MS-B86bl run on CaNb2S6 (C2/m) finished: enthalpy of formation = -0.98 eV atom⁻¹
PET-OMAD-S+D3(BJ) (machine-learned potential) run on lanthanum yttrium antimonide (La5Y3Sb8) (R-3m, rhombohedral) finished: enthalpy of formation = -1.10 eV atom⁻¹
DFT-HSE06 run on Zr2TiGe6 (C222) finished: enthalpy of formation = -0.50 eV atom⁻¹
DFT-HSE06 run on intermetallic TaPd (P4/nmm, tetragonal) (remark: doubtful: it includes the strain energy of another functional's geometry) finished: enthalpy of formation = -0.50 eV atom⁻¹
MS1 run on Ca2ScIn3O8 (Cm) (remark: doubtful: it includes the strain energy of another functional's geometry) finished: enthalpy of formation = -2.43 eV atom⁻¹
DFT-PBEsol run on uranium gold antimonide (UAuSb2) (P4/nmm, tetragonal) (remark: not the ground state) finished: enthalpy of formation = -0.23 eV atom⁻¹
SevenNet-l3i5 (machine-learned potential) run on cerium gold silicide (CeAu6Si2) (P4/mmm, tetragonal) finished: enthalpy of formation = -0.32 eV atom⁻¹
DFT (LDA) run on indium palladium mercury chloride (In2PdHg2Cl8) (C2/m, monoclinic) (remark: doubtful: it includes the strain energy of another functional's geometry) finished: enthalpy of formation = -0.91 eV atom⁻¹
DFT-HSE06 run on palladium antimonide (Pd3Sb2) (Ibam, orthorhombic) finished: enthalpy of formation = -0.59 eV atom⁻¹
PET-MAD-S 1.6 (machine-learned potential) run on ordered Mg0.125Hg0.5Zn0.375Se (P3m1, trigonal) finished: enthalpy of formation = -0.61 eV atom⁻¹
DFT-HSE06 run on intermetallic Pd2Au3In3 (P-62m, hexagonal) (remark: doubtful: it includes the strain energy of another functional's geometry) finished: enthalpy of formation = -0.43 eV atom⁻¹
PET-OMat-S (machine-learned potential) run on potassium plutonium chloride (K2PuCl6) (C2/m, monoclinic) finished: enthalpy of formation = -2.09 eV atom⁻¹